Simulation summary

Rb2AgBr3Cl (Amm2) / HSE06 hybrid DFT / volume 37.9 Å³ per atom
MgTiIrRh (F-43m) / DFT (PBEsol) / Drude plasma energy (mean over directions) 1.780 eV / resistivity times mean free path, ρλ (mean over directions) 74.70 10⁻¹⁶ Ω m² / Poisson's ratio (Hill average) 0.282 / longitudinal speed of sound in a polycrystal 5.577 km/s / transverse speed of sound in a polycrystal 3.071 km/s / elastic Debye temperature 419.4 K
SnSi5 (Imm2, #44) / DFT (PBEsol) / bulk modulus 82 GPa
Na2TaBiO6 (R3, #146), biaxial ε∥ = -1.6%, (0001) plane / r2SCAN meta-GGA (remark: without LO-TO splitting) / highest zone-center phonon frequency 838 cm⁻¹
Ba2LaNbO6 (R-3, #148) / r2SCAN meta-GGA (remark: without LO-TO splitting) / highest zone-center phonon frequency 765 cm⁻¹
LiCuHfBr6 (R3, #146), shear strain of +2.25% between the [1-100] and [0001] directions / HSE06+D3(BJ) (remark: without LO-TO splitting) / highest zone-center phonon frequency 264 cm⁻¹
Pd2PtIn3 (P-3m1, #164) / WC / formation energy -0.47 eV per atom
CsMgN3O6 (R3, #146) / r²SCAN+D4 / calculated band gap 3.22 eV
MgMn3SeSTe2 (Pm, #6) / HLE17 (remark: not the ground state) / net magnetic moment 1.88 μB per atom
IBr (iodine monobromide) (P2_1/c, #14), 3 GPa / DD-r²SCANH / calculated smallest direct gap 1.851 eV
Zr6CoSe2 (P-62m) / MACE-MPA-0 (machine-learned potential) / volume 19.3 Å³ per atom
Pd3HgO6 (Cmmm, #65) / r2SCAN meta-GGA / density 8.757 g/cm³ / mean distance to the nearest neighbour 2.026 Å / lattice constant a 7.277 Å / lattice constant b 10.33 Å / lattice constant c 3.108 Å / mean distance from the Hg site to its 8 nearest neighbours 2.446 Å